First-principles data

Q: What does GGA-PBE give for ordered Mg0.5Zn0.5O in No. 166?
A: The mean electron effective mass is 0.27 electron masses.

Task: estimate the GGA-PBEsol result for FeMgO2 in No. 47 ((001) in-plane biaxial strain of -0.5%).
Answer: largest spin moment on one atom 3.368 μB

Q: What does r²SCAN give for Mn3CaSi4O12 in No. 204?
A: The net magnetic moment is 0.25 μB per atom.

Q: What does r2SCAN+D3(BJ) give for In2Al2N3Sb in P3m1?
A: The formation energy is -0.64 eV per atom.

Task: estimate the WC result for WTiCN in No. 160.
Answer: density of states within about 0.2 eV of the Fermi level 0.336 states/eV per atom and mean Fermi velocity 6.233 10⁵ m/s

Task: estimate the vdW-DF-cx result for Sr2MgTeO6 in No. 123 (P4/mmm configuration, 67% heteroatomic pairs) (remark: doubtful: it includes the strain energy of another functional's geometry).
Answer: energy relative to the Fm-3m order 132.3 meV/atom

Q: What does PBE+D3 give for AlBP2 in P-6m2?
A: The formation energy is 0.45 eV per atom.

Q: What does GGA-PBE give for Sn2Na2O3 in No. 166?
A: The formation energy is -1.36 eV per atom.